Ac2InTe [P4/mmm], (110) face by r²SCAN -> surface energy 0.52 J/m²
Cs5AsS4Cl2 [Amm2], (110) surface by r²SCAN -> surface energy 0.19 J/m²
SmPdSn [Pnma], (201) face by r²SCAN -> surface energy 1.16 J/m²
Y3Pt4Si4 [Immm], (011) surface by r²SCAN -> surface energy 1.54 J/m²
delafossite AgScO2 [R-3m], (01-12) face by r²SCAN -> surface energy 0.85 J/m²
Sr17Cu18CdP18 [P-3m1], (11-21) face by r²SCAN -> surface energy 0.95 J/m²
AgCdAlTe3 [Cc], (111) face by r²SCAN+rVV10 -> surface energy 0.45 J/m²
MgNb2Ru3 [P-3m1], (0001) surface by r²SCAN -> surface energy 2.45 J/m²
chalcopyrite CuBSe2, (102) face by r²SCAN+rVV10 -> surface energy 0.57 J/m²
Ba2Cu2Cd2S5 [C2/m], (31-1) face by r²SCAN -> surface energy 0.46 J/m²
Mg3NiGa3 [C2/m], (113) face, no spin by r²SCAN -> surface energy 0.95 J/m²
Mg2Zn11 [Pm-3], (201) surface by r²SCAN -> surface energy 1.00 J/m²
Cu6TiVSe8 [F-43m], (111) face by r²SCAN -> surface energy 0.51 J/m²
Cd2Ge2AsP3 [C2], (210) surface by r²SCAN -> surface energy 0.71 J/m²
elemental chromium [Pm-3n], (111) face, no spin by r²SCAN -> surface energy 3.93 J/m² [lab value: Cr (Im-3m): mean surface energy = 2.3 J/m² (at the melting point)]
K2PdO2 [Immm], (012) face by r²SCAN -> surface energy 0.68 J/m²
Nb8Rh [I4/mmm], (301) face by r²SCAN -> surface energy 2.37 J/m²
CsCl-type caesium fluoride, (211) face by r²SCAN -> surface energy 0.21 J/m²
ZrTa5C5 [C2/m], (010) face by r²SCAN -> surface energy 1.86 J/m²
Sc5ZrN4 [C2/m], (11-2) face by r²SCAN+rVV10 -> surface energy 1.55 J/m²
Sr2Pd2Sb [C2/c], (100) face by r²SCAN -> surface energy 0.68 J/m²
Mg2MoO4 [Pbca], (010) surface by r²SCAN+U -> surface energy 1.28 J/m²
ordered Rb0.25Na0.75Li3GeO4 [I4/m], (110) face by r²SCAN (remark: may be polar) -> surface energy 1.20 J/m²
perovskite yttrium orthoscandate, (001) face by r²SCAN+rVV10 -> surface energy 1.70 J/m²